LaPdScS₃ in #11 was studied in DFT-r2SCAN, where its interband ε2 (0.5 eV) equals 12, its interband ε2 (0.75 eV) equals 2.4, its interband ε2 (1 eV) equals 3.2, its interband ε2 (1.25 eV) equals 2.3, its interband ε2 (1.5 eV) equals 2.2 and its interband ε2 (2 eV) equals 4.3.
Within DFT-r2SCAN, NbCo4Cu in F-43m is found to have a states at the Fermi level per eV per atom of its element (Nb 4d) of 0.68, a states at the Fermi level per eV per atom of its element (Co 3d) of 1.25 and a states at the Fermi level per eV per atom of its element (Cu 3d) of 0.14.
Within DFT-r2SCAN, ordered Mg₀.₅Zn₀.₅O in #166 is found to have a mean Bader charge (Mg) of 1.76 e, a mean Bader charge (Zn) of 1.03 e and a mean Bader charge (O) of -1.40 e.
Within r2SCAN+U, MgV₄O₁₀ in #2 is found to have an electron density of states mass of 17 m_e, an effective density of conduction states at 300 K of 1.8e+21 per cm³, a distance to the next conduction band of its spin of 0.01 eV, a hole mass of 14 m_e, a hole density of states mass of 12 m_e and an effective density of valence states at 300 K of 1.1e+21 per cm³.